DFT results

Crystal & Symmetry & Functional & Formation energy [eV atom⁻¹] \\
\hline
rhombohedral MgGe₄Se₂ & R-3m & r2SCAN+rVV10 & -0.49 \\